Simulation summary

## CsKSn₂Sb₂ (P3m1), temperature: 300, bands: hse06, carriers: electrons, doping: 19
perturbation theory (r2SCAN) results
ε∞ (AMSET input): 9.9

## CsInSb₃As (P1), temperature: 600, bands: hse06, carriers: electrons, doping: 19
perturbation theory (r2SCAN) results
ε∞ (AMSET input): 9.9

## TlCu₃S₂ (C2/m)
perturbation theory (r2SCAN) results
ε∞ (AMSET input): 11.5

## CaPb4Se5 (I4/m), temperature: 600, bands: hse06, carriers: holes, doping: 19
perturbation theory (r2SCAN) results
ε∞ (AMSET input): 13.2

## Ag2PdO3 (C2/m)
perturbation theory (r2SCAN) results
ε∞ (AMSET input): 13.4

## Na₂MgSi (P4/nmm)
perturbation theory (r2SCAN) results
ε∞ (AMSET input): 13.6

## Pb₄MgSe₅ (I4), temperature: 600, bands: hse06, carriers: electrons, doping: 19
perturbation theory (r2SCAN) results
ε∞ (AMSET input): 13.6

## InGaN₂ (I4̄2d), temperature: 300, bands: hse06, carriers: holes, doping: 19
perturbation theory (r2SCAN) results
ε∞ (AMSET input): 6.9

## ScSbTe₃ (R3m), temperature: 600, bands: hse06, carriers: holes, doping: 19
perturbation theory (r2SCAN) results
ε∞ (AMSET input): 18.0

## Ag₂BeGeTe₄ (I4̄), temperature: 300, bands: hse06, carriers: electrons, doping: 19
perturbation theory (r2SCAN) results
ε∞ (AMSET input): 11.3

## Au₃TaTe₄ (P4̄3m), temperature: 300, bands: hse06, carriers: holes, doping: 19
perturbation theory (r2SCAN) results
ε∞ (AMSET input): 9.6

## Pt2SnSiSe2 (R3), temperature: 900, bands: hse06, carriers: holes, doping: 19
perturbation theory (r2SCAN) results
ε∞ (AMSET input): 19.1

## GaSbTe (Pnma), temperature: 600, bands: hse06, carriers: electrons, doping: 19
perturbation theory (r2SCAN) results
ε∞ (AMSET input): 11.7

## CdZnGe₂As₄ (I4̄)
perturbation theory (r2SCAN) results
ε∞ (AMSET input): 14.6

## CdZnSbAs (P2₁2₁2₁), temperature: 600, bands: hse06, carriers: holes, doping: 19
perturbation theory (r2SCAN) results
ε∞ (AMSET input): 19.8

## Lu₃Au₃Sb₄ (I4̄3d), temperature: 600, bands: hse06, carriers: holes, doping: 19
perturbation theory (r2SCAN) results
ε∞ (AMSET input): 23.4